Computed values

- famatinite-type Cu3AsSe4, (102)-oriented surface: the study of adsorption in BEEF-vdW (on RPBE's structures) spread of the adsorption energy of H over BEEF-vdW's ensemble 0.10 eV, spread of the adsorption energy of CO over BEEF-vdW's ensemble 0.15 eV, spread of the adsorption energy of H less that of CO over BEEF-vdW's ensemble 0.18 eV
- La3SmInSbAs3 (space group P4/nmm, no. 129), (001)-oriented surface, slab: large: the study of adsorption in BEEF-vdW (on RPBE's structures) spread of the adsorption energy of H over BEEF-vdW's ensemble 0.10 eV, spread of the adsorption energy of CO over BEEF-vdW's ensemble 0.16 eV, spread of the adsorption energy of H less that of CO over BEEF-vdW's ensemble 0.14 eV
- Pd3Au3Zn2Al4 (space group P4/mmm), (100) surface, slab: large: the study of adsorption in BEEF-vdW (on RPBE's structures) spread of the adsorption energy of H over BEEF-vdW's ensemble 0.11 eV, spread of the adsorption energy of CO over BEEF-vdW's ensemble 0.17 eV, spread of the adsorption energy of H less that of CO over BEEF-vdW's ensemble 0.08 eV
- Ni3OsAs4Se4 (space group P1), (100) surface, slab: large: the study of adsorption in BEEF-vdW (on RPBE's structures) spread of the adsorption energy of H over BEEF-vdW's ensemble 0.08 eV, spread of the adsorption energy of S over BEEF-vdW's ensemble 0.12 eV, spread of the adsorption energy of H less that of S over BEEF-vdW's ensemble 0.07 eV
- HfSiAs (space group I4/mmm), (001) surface: the study of adsorption in BEEF-vdW (on RPBE's structures) spread of the adsorption energy of H over BEEF-vdW's ensemble 0.06 eV
- TiVN2 (space group R-3m), (10-14) surface, slab: large: the study of adsorption in BEEF-vdW (on RPBE's structures) spread of the adsorption energy of H over BEEF-vdW's ensemble 0.10 eV
- YRh5 intermetallic (space group P6/mmm, no. 191), (0001)-oriented surface, slab: large: the study of adsorption in BEEF-vdW (on RPBE's structures) spread of the adsorption energy of H over BEEF-vdW's ensemble 0.10 eV, spread of the adsorption energy of CH3 over BEEF-vdW's ensemble 0.16 eV, spread of the adsorption energy of H less that of CH3 over BEEF-vdW's ensemble 0.10 eV
- MgPd2Al intermetallic (space group I4/mmm, no. 139), (114)-oriented surface, slab: large: the study of adsorption in BEEF-vdW (on RPBE's structures) spread of the adsorption energy of H over BEEF-vdW's ensemble 0.08 eV, spread of the adsorption energy of CO over BEEF-vdW's ensemble 0.12 eV, spread of the adsorption energy of H less that of CO over BEEF-vdW's ensemble 0.08 eV
- Mg2PdAu5Zn2Al2 (space group P-3m1, no. 164), (11-20)-oriented surface, slab: large: the study of adsorption in BEEF-vdW (on RPBE's structures) spread of the adsorption energy of H over BEEF-vdW's ensemble 0.15 eV, spread of the adsorption energy of CO over BEEF-vdW's ensemble 0.14 eV, spread of the adsorption energy of H less that of CO over BEEF-vdW's ensemble 0.14 eV
- titanium sulfide Ti3S4 (space group C2/m, no. 12), (101)-oriented surface, slab: large: the study of adsorption in BEEF-vdW (on RPBE's structures) spread of the adsorption energy of H over BEEF-vdW's ensemble 0.08 eV
- Pt4Sn3Sb (space group P63/mmc), (10-10) surface, slab: large: the study of adsorption in BEEF-vdW (on RPBE's structures) spread of the adsorption energy of H over BEEF-vdW's ensemble 0.11 eV, spread of the adsorption energy of CO over BEEF-vdW's ensemble 0.15 eV, spread of the adsorption energy of H less that of CO over BEEF-vdW's ensemble 0.09 eV
- U4CN3 (space group R-3m, no. 166), (01-18)-oriented surface, slab: large: the study of adsorption in BEEF-vdW (on RPBE's structures) spread of the adsorption energy of H over BEEF-vdW's ensemble 0.13 eV
- BaPtAs (space group P213), (210) surface, slab: large: the study of adsorption in BEEF-vdW (on RPBE's structures) spread of the adsorption energy of H over BEEF-vdW's ensemble 0.11 eV, spread of the adsorption energy of CO over BEEF-vdW's ensemble 0.14 eV, spread of the adsorption energy of H less that of CO over BEEF-vdW's ensemble 0.08 eV
- TaNbSi4 (space group F222), (101) surface, slab: large: the study of adsorption in BEEF-vdW (on RPBE's structures) spread of the adsorption energy of H over BEEF-vdW's ensemble 0.06 eV
- niobium silicide Nb5Si4 (space group Pnma, no. 62), (010)-oriented surface, slab: large: the study of adsorption in BEEF-vdW (on RPBE's structures) spread of the adsorption energy of H over BEEF-vdW's ensemble 0.11 eV
- FeSi-type RuSi, (100)-oriented surface: the study of adsorption in BEEF-vdW (on RPBE's structures) spread of the adsorption energy of H over BEEF-vdW's ensemble 0.07 eV
- Ni3N (space group P6322), (11-21) surface: the study of adsorption in BEEF-vdW (on RPBE's structures) spread of the adsorption energy of H over BEEF-vdW's ensemble 0.09 eV
- platinum aluminum germanide Pt2AlGe (space group P2_1/c, no. 14), (100)-oriented surface, slab: large: the study of adsorption in BEEF-vdW (on RPBE's structures) spread of the adsorption energy of H over BEEF-vdW's ensemble 0.05 eV, spread of the adsorption energy of CO over BEEF-vdW's ensemble 0.14 eV, spread of the adsorption energy of H less that of CO over BEEF-vdW's ensemble 0.13 eV
- Pd2B (space group Pbcn), (110) surface: the study of adsorption in BEEF-vdW (on RPBE's structures) spread of the adsorption energy of H over BEEF-vdW's ensemble 0.06 eV, spread of the adsorption energy of S over BEEF-vdW's ensemble 0.12 eV, spread of the adsorption energy of H less that of S over BEEF-vdW's ensemble 0.09 eV
- TmYBi2 intermetallic (space group R-3m, no. 166), (10-14)-oriented surface, slab: large: the study of adsorption in BEEF-vdW (on RPBE's structures) spread of the adsorption energy of H over BEEF-vdW's ensemble 0.14 eV, spread of the adsorption energy of CO over BEEF-vdW's ensemble 0.15 eV, spread of the adsorption energy of H less that of CO over BEEF-vdW's ensemble 0.12 eV
- PtSbPo (space group P213), (100) surface, slab: large: the study of adsorption in BEEF-vdW (on RPBE's structures) spread of the adsorption energy of H over BEEF-vdW's ensemble 0.10 eV, spread of the adsorption energy of CO over BEEF-vdW's ensemble 0.13 eV, spread of the adsorption energy of H less that of CO over BEEF-vdW's ensemble 0.09 eV
- iron silicide Fe2Si (space group P-3m1, no. 164), (0001)-oriented surface, slab: large: the study of adsorption in BEEF-vdW (on RPBE's structures) spread of the adsorption energy of H over BEEF-vdW's ensemble 0.08 eV, spread of the adsorption energy of Cl over BEEF-vdW's ensemble 0.13 eV, spread of the adsorption energy of H less that of Cl over BEEF-vdW's ensemble 0.14 eV
- hafnium vanadium sulfide HfVS3 (space group C2/m, no. 12), (001)-oriented surface, slab: large: the study of adsorption in BEEF-vdW (on RPBE's structures) spread of the adsorption energy of H over BEEF-vdW's ensemble 0.16 eV, spread of the adsorption energy of N over BEEF-vdW's ensemble 0.24 eV, spread of the adsorption energy of H less that of N over BEEF-vdW's ensemble 0.13 eV
- Ti9Ta3Pd2Au14C8 (space group P-3m1, no. 164), (0001)-oriented surface, slab: large: the study of adsorption in BEEF-vdW (on RPBE's structures) spread of the adsorption energy of H over BEEF-vdW's ensemble 0.12 eV, spread of the adsorption energy of OH over BEEF-vdW's ensemble 0.21 eV, spread of the adsorption energy of H less that of OH over BEEF-vdW's ensemble 0.21 eV
- CsCl-type RuAl, (110)-oriented surface: the study of adsorption in BEEF-vdW (on RPBE's structures) spread of the adsorption energy of H over BEEF-vdW's ensemble 0.07 eV
- calcium cobalt phosphide CaCo2P2 (space group I4/mmm, no. 139), (001)-oriented surface: the study of adsorption in BEEF-vdW (on RPBE's structures) spread of the adsorption energy of H over BEEF-vdW's ensemble 0.16 eV, spread of the adsorption energy of N over BEEF-vdW's ensemble 0.20 eV, spread of the adsorption energy of H less that of N over BEEF-vdW's ensemble 0.11 eV
- OsRh15As8 (space group P-42m), (112) surface, slab: large: the study of adsorption in BEEF-vdW (on RPBE's structures) spread of the adsorption energy of H over BEEF-vdW's ensemble 0.12 eV, spread of the adsorption energy of S over BEEF-vdW's ensemble 0.15 eV, spread of the adsorption energy of H less that of S over BEEF-vdW's ensemble 0.05 eV
- Ta3SiC (space group Cmcm, no. 63), (130)-oriented surface: the study of adsorption in BEEF-vdW (on RPBE's structures) spread of the adsorption energy of H over BEEF-vdW's ensemble 0.06 eV, spread of the adsorption energy of N over BEEF-vdW's ensemble 0.29 eV, spread of the adsorption energy of H less that of N over BEEF-vdW's ensemble 0.26 eV
- Ti3C2N (space group Immm, no. 71), (001)-oriented surface, slab: large: the study of adsorption in BEEF-vdW (on RPBE's structures) spread of the adsorption energy of H over BEEF-vdW's ensemble 0.11 eV
- γ-TiCu, (001)-oriented surface, slab: large: the study of adsorption in BEEF-vdW (on RPBE's structures) spread of the adsorption energy of H over BEEF-vdW's ensemble 0.08 eV
- Th4CN3 (space group R-3m), (01-18) surface, slab: large: the study of adsorption in BEEF-vdW (on RPBE's structures) spread of the adsorption energy of H over BEEF-vdW's ensemble 0.16 eV, spread of the adsorption energy of N over BEEF-vdW's ensemble 0.17 eV, spread of the adsorption energy of H less that of N over BEEF-vdW's ensemble 0.14 eV
- platinum telluride PtTe (space group R-3m, no. 166), (0001)-oriented surface, slab: large: the study of adsorption in BEEF-vdW (on RPBE's structures) spread of the adsorption energy of H over BEEF-vdW's ensemble 0.14 eV, spread of the adsorption energy of OOH over BEEF-vdW's ensemble 0.31 eV, spread of the adsorption energy of H less that of OOH over BEEF-vdW's ensemble 0.19 eV